First-principles data

Q: What does GGA-PBEsol give for MnCo (#123) (remark: doubtful: the cell and its end members may not have kept one structure)?
A: The ΔE_mix vs. Fm-3m Mn and Fm-3m Co is -24.36 meV atom⁻¹.